| crystal | system | functional | remark | isotropic ¹⁷O hyperfine coupling a [MHz] | axial ¹⁷O hyperfine coupling b (A∥ = a + 2b) [MHz] |
|---|---|---|---|---|---|
| m-HfO2 | native oxygen interstitial (O_i), charge -1, spin 1/2, about C1 symmetry, nucleus: O with 3 Hf at 2.04 to 2.14 Å, 2.51 Å from the atom with the most spin | r2SCAN on HSE06 geometries | this charge is never the stable one; in a test radical the isotropic part was over 25% off the all-electron value | -10.6 | -6.91 |